Crystal  Space group  System  Functional  Remark  Average transverse strain [%]
HfSnS4  P3m1, no. 156  +3% axial strain in the [1-100] direction  HSE06+D3  -  -0.602
BaZnO2  P3121  -3% uniaxial strain along [1-100]  HSE  -  1.042
TiNbNi2Zn2  P-3m1  +1% uniaxial strain along [1-100]  r²SCAN  -  -0.270
A15 Ta3Sn  -  -0.5% axial strain in the [111] direction  r²SCAN  doubtful: the k-mesh, or the interpolation on it, may be too coarse  0.257
AuGaTe2  I-42d, no. 122  +1.2% axial strain in the [110] direction  GGA-PBEsol  -  -0.396
TiMo3Si2C6  P3m1, no. 156  +0.75% axial strain in the [0001] direction  r²SCAN  -  -0.225
CdI2-type SiS2  P-3m1, no. 164  +0.5% axial strain in the [11-20] direction  r2SCAN+D3(BJ)  -  -0.085
CdI2-type ZrTe2  -  +1.5% axial strain in the [1-100] direction  r2SCAN+D3(BJ)  -  -0.324